formula  space group  system  method  remark  result
Ga2GeSe  I-42d  -  r²SCAN  without LO-TO splitting  maximum zone-center phonon frequency (no LO-TO splitting) 297 cm^-1
CdMg2Se2Te  Cmc21  evaluated at temperature T = 300 K  r2SCAN+rVV10  -  frequency at which the normalised accumulated lattice thermal conductivity reaches 50% 28 cm^-1; frequency at which the normalised accumulated lattice thermal conductivity reaches 90% 91 cm^-1
perovskite GdO3V  -  -  PBEsol+U  -  ε(0) 20.2
CsSe4Y  P4/nbm  evaluated at temperature T = 300 K  r2SCAN+rVV10  -  lattice component of thermal conductivity (κl) 1.7 W/m-K; isotopically pure lattice thermal conductivity 1.7 W/m-K; lattice thermal conductivity at a crystallite size of 100 nm 1.2 W/m-K; lattice component of thermal diffusivity 1.2 mm²/s; CV 1.37 MJ/(m³ K); anharmonic phonon line width in % of frequency (heat-capacity-weighted average) 2.6
delafossite CoPdO2  R-3m  -  r2SCAN+U  -  average linear thermal expansion coefficient at 300 K 5.9 ppm/°C; mean CLTE, 300 K to 1000 K 7.5 ppm/°C; fully quasi-harmonic thermal expansion coefficient at 300 K 6.1 ppm/°C; thermodynamic Gruneisen parameter (300 K) 1.34; thermal pressure coefficient γV at 300 K 3.8 MPa/K; relative volume increase due to zero-point motion 0.74 % of volume
Ba4NiSbO8  Cmmm  -  r2SCAN+U  -  Ni–O nearest-neighbor distance 1.95 Å; Sb–O nearest-neighbor distance 2.00 Å; Ba–O nearest-neighbor distance 2.69 Å
La3NS3  Pnma  evaluated at temperature T = 600 K  r²SCAN  -  frequency at which the normalised accumulated lattice thermal conductivity reaches 50% 49 cm^-1; frequency at which the normalised accumulated lattice thermal conductivity reaches 90% 143 cm^-1
AlBCu2S4  I-4  -  r²SCAN  -  valence band edge slope dE_v/dT at 300 K with fixed lattice parameters 0.00 meV/K; zero-point renormalization of the valence band maximum at fixed lattice parameters 34 meV; VBM renormalization at 300 K without thermal expansion 27 meV
ZrCuSiAs-type AsLaOZn  -  positive charge carriers (holes)  HSE06 + spin-orbit coupling  -  thermopower S with 1e+18 carriers/cm³ at 900 K 657 μV/K; thermopower S with 1e+19 carriers/cm³ at 900 K 462 μV/K; thermopower S with 1e+20 carriers/cm³ at 900 K 272 μV/K; thermopower S with 1e+21 carriers/cm³ at 900 K 107 μV/K
O6Se2Te  R3  -  r2SCAN+rVV10  has imaginary modes; without LO-TO splitting  maximum zone-center phonon frequency (no LO-TO splitting) 803 cm^-1
ZnBeSe2  I-42d  -  r²SCAN  -  pressure derivative of the highest mode frequency 10.4 cm-1/GPa; Gruneisen parameter of the highest phonon mode 1.47; lowest Grüneisen parameter among modes from 50 cm-1 upward -0.5; K 72 GPa
Mg6MnSe8  Fm-3m  -  r²SCAN  -  average second-order on-site IFC of Mg atoms 65 N/m; average second-order on-site IFC of Mn atoms 156 N/m; average second-order on-site IFC of Se atoms 96 N/m
F5SbSr  Pbcm  -  r²SCAN  -  1D u_rms(Sr) at 298 K 0.101 Å; 1D u_rms(Sb) at 298 K 0.104 Å; 1D u_rms(F) at 298 K 0.146 Å
BeSe4Zn3  P-43m  -  r²SCAN  -  Zn-projected mean phonon frequency 150 cm^-1; Be-projected mean phonon frequency 426 cm^-1; Se-projected mean phonon frequency 164 cm^-1
wurtzite-stannite CdCu2Se4Si  -  positive charge carriers (holes)  r2SCAN + spin-orbit coupling  The undoped crystal's own electrons and holes change the coefficient by 10 μV/K or more up to 10¹⁸ per cm³ at 900 K, and the second set's often at heavier doping and lower temperature too. Those values hang on the gap, and on giving electrons and holes the same relaxation time. r2SCAN usually makes a gap too narrow. HSE06 gives these bands a gap of 1.53 eV  maximum PF/τ at 300 K with a Seebeck coefficient of at least 100 μV/K in magnitude 6.6 ×10¹⁰ W/(m K² s)
NiO6SrTe  P312  -  r2SCAN+U  -  average second-order on-site IFC of Sr atoms 102 N/m; average second-order on-site IFC of Ni atoms 572 N/m; average second-order on-site IFC of Te atoms 719 N/m; average second-order on-site IFC of O atoms 246 N/m